Simulation summary

RPBE//rev-vdW-DF2 gives atomic Cl adsorbed on Al/Ni-terminated NiAl(110) precovered with 8.5 Cl per nm² (0.94 nm² cell) (remark: the same calculation in rev-vdW-DF2 missed its lab check on clean surfaces) an adsorption energy E_ads (negative = bound) of -1.69 eV and a change in adsorption energy relative to the clean surface (positive = weaker binding) of 1.09 eV.
RPA+rSE@PBEsol//r2SCAN+rVV10 predicts that H2S adsorbed on β-Si3N4(10-10) with 4.5 NH2 and 4.5 NH per nm² (coverage 0.76 per nm², intact) (remark: not checked against measurements) has an adsorption energy (negative if bound) of -0.37 eV.
r2SCAN+rVV10 predicts that RuCpEt(CO)2 adsorbed on bare W(110) (coverage 0.88 per nm², intact) (remark: this method missed its lab check) has an adsorption energy (negative if bound) of -4.51 eV.
ωB97M-V//r2SCAN+rVV10 predicts that ZrCp(NMe2)3 adsorbed on bare MgO(100) (coverage 0.71 per nm², intact) (remark: not checked against measurements; a bond of the surface opens) has an adsorption energy (negative if bound) of -1.36 eV.
HSE06-D3//r2SCAN+rVV10 gives SiCl4 on fluorinated m-HfO2(-111), surface F density 18.3 × 10¹⁴ cm⁻² (0.76 intact molecules per nm²) (remark: not checked against measurements; the surface is metastable, as it has a lower form) an adsorption energy (negative if bound) of -0.58 eV.
optB88-vdW//rev-vdW-DF2 predicts that CpH on the Al/Rh-terminated RhAl(110) surface (remark: the same calculation in rev-vdW-DF2 missed its lab check) has an adsorption energy E_ads (negative = bound) of -1.51 eV and an E_f (vs. CH4(g), H2(g)) of 4.46 eV.
RPA@PBEsol//r2SCAN+rVV10 gives PH3 on the bare TiN(100) surface (0.86 intact molecules per nm²) (remark: not checked against measurements; the program warned about an electronic state) an adsorption energy (negative if bound) of -0.54 eV.
rev-vdW-DF2//r2SCAN+rVV10 predicts that TaI5 on hydroxylated α-Al2O3(0001) with 15.3 bridging OH per nm² (0.73 intact molecules per nm²) (remark: not checked against measurements; a bond of the surface opens) has an adsorption energy (negative if bound) of -1.40 eV.
RPBE-D3//r2SCAN+rVV10 predicts that H2O on non-hydrogen-terminated diamond(100)(2×1) with symmetric dimer rows (0.99 intact molecules per nm²) (remark: the same calculation in r2SCAN+rVV10 missed its lab check; at best metastable, as a reacted form is lower in r2SCAN+rVV10) has an adsorption energy (negative if bound) of -0.15 eV.
ωB97M-V//r2SCAN+rVV10 predicts that HNMe2 adsorbed on α-cristobalite SiO2(101) with 4.9 F per nm² (0.61 intact molecules per nm²) (remark: not checked against measurements) has an adsorption energy (negative if bound) of -0.70 eV.
RPBE//rev-vdW-DF2 predicts that Ru(tmm)(CO)3 adsorbed on Ru(10-11) (tmm: trimethylenemethane) (remark: the same calculation in rev-vdW-DF2 missed its lab check) has an adsorption energy E_ads (negative = bound) of -1.70 eV and a formation energy (reference phases: Ru(s), CH4(g), H2O(g), H2(g)) of 9.10 eV.
rev-vdW-DF2 predicts that adsorbed CH3Cl on bare Cu(111) (1.14 intact molecules per nm²) (remark: the same calculation in r2SCAN+rVV10 missed its lab check) has an adsorption energy (negative if bound) of -0.32 eV.